Calculated properties

HgSn₃SbAs (P2₁/m, #11) | r2SCAN meta-GGA | formation energy 0.06 eV/atom
Ba₃MnSn₂O₉ (P3̄m1, #164), Pb replacing Sn, 1 in 4 | WC | net spin moment of the cell 6 μB | largest spin moment on one atom 2.604 μB
MgCu₃Zn₂, (101̄0) thin film, about 11 Å thick, with Pt for the outermost Cu | vdW-DF2 | work function 4.37 eV
Ag₅ZnP (P4/mmm, #123) | DFT (PBEsol) | volume 16.8 Å³/atom
Cd₆S₅Se (P2/m, #10), neutral interstitial H atom, 48-atom cell, from the pure elements | DFT-LDA (remark: doubtful: it includes the strain energy of another functional's geometry) | formation energy -0.13 eV
Ti₂TaRuAl₄ (Pmm2, #25), neutral Al monovacancy (site 1 of 4), 32-atom cell, from the pure elements | r2SCAN meta-GGA | formation energy 2.68 eV
Nb3MoRu2, (010) film, about 13 Å thick ({110} on the underlying cubic axes), with Ir for the outermost Ru | DFT (PBEsol) | mean distance to the nearest neighbour 2.696 Å | height between the outermost atoms 11.30 Å | distance from a replaced site to the nearest atom of the rest of the film 2.631 Å
BaCaZn(110) surface (P4/nmm, #129), 10.9 Å film | BEEF-vdW (remark: doubtful: it includes the strain energy of another functional's geometry) | surface energy 0.44 J/m2
Cu₃PSSe₃ (Cm, #8), Bi replacing Se (site 1 of 2), 1 in 12 | DFT (PBEsol) | substitution energy 1.34 eV
CsMg₂Cd₂As₃ (Pmmm, #47), neutral As interstitial, 32-atom cell, from the pure elements | PET-OMat-S+D3(BJ) (machine-learned potential) | formation energy 1.88 eV
FrNbF6 (R-3), (11-20) surface, 4.1 Å film | DFT (PBEsol) | mean distance to the nearest neighbour 2.039 Å | distance between the film's outermost nuclei 2.652 Å | shortest distance between two atoms 1.902 Å
SrCaPd4In2 (P-6m2), neutral Sr vacancy, 32-atom cell, from the pure elements | SevenNet-l3i5 (machine-learned potential) | formation energy 2.67 eV
Ta5W (Cmmm) | EAM (force field) | volume 17.6 Å³/atom
V₄MoMn₅ (P4/mmm, #123) | PET-OMat-S (machine-learned potential) | volume 12.1 Å³/atom
Ca₂Mg₃Ga (R3̄m, #166) | DFT (PBEsol) | formation energy -0.21 eV/atom
Ga₆AlP₅As₂ (Cm, #8), neutral As monovacancy (site 1 of 2), 42-atom cell | HSE06 hybrid DFT | calculated widest gap near the Fermi level 0.886 eV | calculated gap between filled and empty levels 0.492 eV | net spin moment of the cell 1 μB | largest spin moment on one atom 0.193 μB
C49 TiSi₂(110) surface (Cmcm, #63), 10.2 Å film | HSE06 hybrid DFT (remark: doubtful: it includes the strain energy of another functional's geometry) | surface energy 2.05 J/m2
Ba₃Ag₂ (R3̄, #148), Cs replacing Ba (14-fold site), 1 in 18 | BLYP | density of states within about 0.4 eV of the Fermi level 0.891 states/eV per atom
Ti (R-3m), (11-20) surface, 7.2 Å film | MS1 | work function 3.26 eV [experiment: Ti (P63/mmc): work function 4.33 eV (approximate)]
K2Sc2As2O (I4/mmm), neutral O vacancy, 35-atom cell, from the pure elements | r2SCAN+rVV10 | formation energy 6.84 eV
Mg₆Pt₂Ag(101̄0) surface (P3̄m1, #164), 15.9 Å film | DFT (PBEsol) | density of states within about 0.2 eV of the Fermi level 0.337 states/eV per atom
Ta2WCu, (110) film, about 9 Å thick, with Ag for the outermost Cu | HSE06 hybrid DFT | work function 5.01 eV
Ba6Mg2In (Fmmm), neutral Ba vacancy (next to 9 Ba, 2 In and 2 Mg), 27-atom cell | DFT (PBEsol) | density of states within about 0.4 eV of the Fermi level 1.139 states/eV per atom
Ca3Mg4 (I4/mmm), (110) surface, 7.9 Å film | MEAM (force field) | surface energy 0.56 J/m2